Q: What does r2SCANh give for Ti2ON2 (space group C2/m)?
A: The volume is 10.8 Å³ per atom.